Calculated properties

Compound & Method & Remark & Exchange frequency per pathway with a surface atom at 25 °C [s⁻¹] & Exchange frequency per pathway with a surface atom at 100 °C [s⁻¹] & Exchange frequency per pathway with a surface atom at 250 °C [s⁻¹] & Exchange frequency per pathway with a surface atom at 400 °C [s⁻¹] \\
\hline
isolated W adatom on Cu(100) with 25% Si in the top layer & transition-state theory on r²SCAN+rVV10 & not checked against measurements; the adatom is metastable, as it's lower once it enters or rearranges the surface; functionals disagree on its spin; the added element's arrangement is assumed; the prefactor is assumed, and may be tenfold off; only a scale, as the barrier is under 3 kT & 3.9e+11 & 6.3e+11 & 1.1e+12 & 1.4e+12 \\